DFT results

Task: estimate the r²SCAN result for V_O near the SiO₂/4H-SiC interface, polar (0001) and (000-1) faces (3.5 Å into the amorphous SiO2 from interface 1, the Si face, (0001), of 4H-SiC against SiO2, total charge 0, reaction: Si-Si + HF → Si-F + H-Si) (remark: one path at one site in one model; only one step of a longer route, starting from an intermediate; only H's modes are counted; not checked against measurements).
Answer: ZPE correction to E_a,fwd with ordinary hydrogen (protium) -0.129 eV, ΔZPE of the forward barrier for D -0.091 eV, zero-point energy correction to the reverse barrier for hydrogen -0.120 eV, ZPVE correction to the reverse reaction barrier with D -0.085 eV, ΔZPE of reaction for H -0.008 eV and zero-point energy correction to the reaction energy, with deuterium -0.006 eV